First-principles data

According to BEEF-vdW + harmonic transition-state theory on rescaled rev-vdW-DF2 geometries and vibrations, bulkward diffusion of H at C54-phase TiSi2(131) (Si/Ti termination) (axes a < b < c, 1.4 H atoms/nm², from its most stable site on the surface to that up to 2.15 Å deep, no tunneling) (remark: not checked against measurements) has a base-10 logarithm of the rate constant in s⁻¹ at 200 °C of 3.2, a base-10 logarithm of the rate constant in s⁻¹ at 300 °C of 4.9 and a base-10 logarithm of the rate constant in s⁻¹ at 400 °C of 6.2.
At the LAK on r2SCAN geometries level, an O atom (bonded to 2 Ga and 1 Zn; 3.14 Å from the defect) at interstitial H (charge -1; as H on metal; nearest metals Zn at 1.5 Å, Zn at 2.0 Å, Zn at 2.7 Å, Zn at 2.8 Å and Zn at 3.0 Å) in amorphous Ga-Zn-O with Ga:Zn = 1:5 (remark: such values missed their lab check; a learned potential made the glass; usually not the lowest form at this charge) shows a ¹⁷O C_Q of 5.02 MHz.
According to LAK on r2SCAN geometries, an In atom (bonded to 6 O; 3.03 Å from the defect) at interstitial H (charge -1; as a hydroxyl; nearest metals Zn at 2.6 Å, In at 2.6 Å, In at 2.9 Å, In at 2.9 Å and In at 3.0 Å) in amorphous 2:1:2 indium-gallium-zinc oxide (remark: such values missed their lab check, which had only other elements; a learned potential made the glass; it may ionize in a larger cell; metals trap two of the electrons, and in HSE06 such forms are almost never as stable as charge +1) has a ¹¹⁵In quadrupolar coupling constant C_Q of 204 MHz.
According to r2SCAN on HSE06 geometries, a complex of substitutional N and substitutional N in cubic C (Fd-3m) (charge +1, spin 1/2, about D3d symmetry, nucleus: C with 4 C at 1.53 to 1.54 Å, 3.74 Å from the atom with the most spin, mean of 6 alike) has a Voronoi spin population of the atom of 0.005 electrons.
At the r2SCAN on PBEsol geometries level, randomly placed Nb atoms on Al sites in Al (Fm-3m) (2.9 per 100 lattice sites) shows a rough proportion of the projected density of states (PDOS) at the Fermi energy due to aluminum of 75 % and a rough proportion of the projected density of states (PDOS) at the Fermi energy due to niobium of 25 %.
At the r2SCAN ΔSCF level, the In–vacancy pair in diamond-cubic Ge (at the measured lattice, charge -3, atom: In with 6 Ge at 2.82 to 2.83 Å, part of the defect) (remark: such values missed their lab check, which had only other elements; one k-point can split like atoms by about 0.3 eV) shows an In 3d core-level binding energy shift relative to substitutional In on the Ge site in charge state -1 of -0.06 eV, an In 3d BE shift due to initial-state effects, relative to the In-on-Ge defect at q = -1 of -0.07 eV and a core-hole screening contribution to the In 3d binding-energy shift with respect to substitutional In_Ge with charge -1 of 0.01 eV.
According to r2SCAN+rVV10, the reaction Hf* + 4 F* + 4 Sn(acac)2(g) → Hf vacancy + Hf(acac)4(g) + 4 SnF(acac)(g) at a top Hf atom (originally bonded to 6 F; already out on the surface, 6.3 Å from its lattice site) on F-covered monoclinic HfO2(-111), 18.3 F atoms/nm² (1.31 nm² supercell with the surface rebuilt) (remark: this method missed its lab check on which materials etch; the surface has many rebuilt forms, and lower ones may exist; the surface is metastable, as it has a lower form) has an energy change of the overall reaction per etched atom of 1.64 eV.
At the rev-vdW-DF2 level, CH3OH(ad) → CH2OH(ad) + H(ad) on Cp/Mo(321) (Cp precoverage 2.4 × 10¹⁴ cm⁻²) (in-plane cell area 1.67 nm²) (remark: this method missed its lab check on clean surfaces' barriers; the layer has a lower arrangement that the search missed; any barrier to entering the layer is left out) shows an energy of the activated complex relative to the reactant in the gas phase of 0.13 eV.